At the r2SCAN+rVV10 level, the reaction C6H13S* → C6H12 + SH* at a full inhibitor layer of hexanethiol (bound by HexSH → C6H13S* + ½ H2; 6.1 per nm²) on bare (110) face of tungsten (1.48 nm² cell) (remark: the reference surface relaxed to a lower form; the saddle may be that of another motion) shows a d_TS(H–S) of the bond formed in the reaction of 1.53 Å, a S–C separation at the saddle point for the bond that breaks of 3.27 Å, a C–H separation at the saddle point for the bond that breaks of 1.57 Å and a lower bound on ν_imag of the transition state of 795 cm-1.